Ga3Cr5 in I4/mcm, No. 140 by DFT-r2SCAN => computed E_gap 0.00 eV
TlBaO2Br in C2/m by DFT-HSE06 => computed E_gap 3.86 eV
GaIrTiMg in F-43m, No. 216, start: r²SCAN by GW (G0W0 from r2SCAN) => computed E_gap 1.49 eV
Ni2CoMn in P4/mmm, No. 123 by DFT-r2SCAN => computed E_gap 0.00 eV
NbMnS3 in R32, No. 155 by HSE06+D3 => computed E_gap 0.75 eV
CsCu2IBr2 in Pm by DFT-HSE06 => computed E_gap 3.29 eV
Sr2CsBrCl4 in I4/mcm, No. 140 by DFT-HSE06 => computed E_gap 6.34 eV
V2CdO5Cl2 in C2/m, No. 12 by r2SCAN+rVV10 => computed E_gap 0.59 eV
SrHI in P4/nmm, No. 129 by DFT-HSE06 => computed E_gap 4.31 eV
Sn6Au3Pt in P3m1, No. 156 by DFT-r2SCAN => computed E_gap 0.00 eV
PbHgSr in P6_3mc, No. 186 by DFT-HSE06 => computed E_gap 0.00 eV
ZrI2 in Pnma, No. 62 by DFT-HSE06 => computed E_gap 0.67 eV; vs experiment: ZrI2 (α (β-MoTe2 type), P21/m): band gap 0.1 eV (approximate, electrical)